DFT results

Task: estimate the PBEsol result for an Ag₂HgGeS₂Se₂(110) slab [Fmm2, #42] (t_film = 11.5 Å).
Answer: electron affinity 5.12 eV